Compound; Case; Functional; Minimum O–Si pair separation r_min attained in the simulation box [Å]; Closest approach between any two silicon atoms in the cell [Å]
Si₂N₂O; Si primary knock-on atom (PKA), sinoite structure with axes ordered c < b < a, struck atom with 3 N and 1 O neighbours, 200-atom supercell at 0 K, kicked along [-0.25 0.69 1], 46° from pointing at a bonded neighbour, on a path that misses the O atom 3.3 Å ahead by 0.5 Å, one trajectory after a 46.9 eV recoil; r2SCAN molecular dynamics; 1.22; 1.75